Calculated properties

Compound & Space group & System & Functional & Remark & Result \\
\hline
orthorhombic Fe$_{3}$NiB$_{2}$ & Fmm2, orthorhombic & -3% uniaxial strain along [001], other dimensions held & DFT-PBEsol & doubtful & elastic strain energy 11.83 meV per atom \\
hexagonal LiPbSi & P6$_{3}$/mmc, hexagonal & - & MACE-MPA-0 (machine-learned potential) & - & lowest q = 0 optical phonon frequency ν$_{opt}$ (minus sign if imaginary) 35.83 cm^-1 \\
rocksalt TlBr & - & +2.4% uniaxial strain along [001], other dimensions held & DFT-PBEsol & - & elastic strain energy 2.617 meV per atom; uniaxial stress (tension positive) 0.971 GPa \\
Ga2AlAs3 & I-4m2 & - & PW91 & - & CBM effective mass 0.04 m_e \\